First-principles data

Calculations on Ag₅TiS₄ (silver titanium sulfide) (#123) with r2SCAN+rVV10 yield an E_f of -0.28 eV/atom.